Calculated properties

r2SCAN+U predicts that RaCo<sub>2</sub>(PO<sub>4</sub>)<sub>2</sub>·H<sub>2</sub>O (space group C2, monoclinic) has an electrons per atom (filled shells, O 2p) of 5.1 and a band centre from the valence band top (filled shells, O 2p) of -3.44 eV.
DFT-r2SCAN gives YBe<sub>3</sub>P<sub>3</sub> (space group R-3, rhombohedral) a distance to the next valence band of 0.00 eV.
r2SCAN+rVV10 predicts that CaBiInBr<sub>6</sub> (space group P-31c, trigonal) has a mean electron mass of 1.10 m_e.
r2SCAN+rVV10 predicts that C<sub>14</sub>H<sub>10</sub>Cl<sub>2</sub>N<sub>2</sub> (space group P2<sub>1</sub>/c, monoclinic) has an electrons per atom (filled shells, C 2p) of 2.8, a band centre from the valence band top (filled shells, C 2p) of -5.08 eV, an electrons per atom (filled shells, H 1s) of 0.7, a band centre from the valence band top (filled shells, H 1s) of -6.14 eV, an electrons per atom (filled shells, N 2p) of 3.3 and a band centre from the valence band top (filled shells, N 2p) of -3.78 eV.